We ran transition-state theory on r2SCAN+rVV10 on MoOCl4 adsorbed on amorphous SiO2 with 4.1 F per nm² (1.45 nm² cell) (remark: not checked against measurements; one patch of a glass that a learned potential made; the slab has a lower form) and found that its Ea(molecular desorption, 250 °C) in the Arrhenius rate law is 0.58 eV, its log10 of the prefactor of molecular desorption in s⁻¹ at 250 °C is 16.9, its lg(k_des/s⁻¹), molecular desorption, T = 150 °C is 10.0, its lg(k_des/s⁻¹), molecular desorption, T = 250 °C is 11.3, its lg(k_des/s⁻¹), molecular desorption, T = 350 °C is 12.2 and its lg(k_des/s⁻¹), molecular desorption, T = 450 °C is 12.8.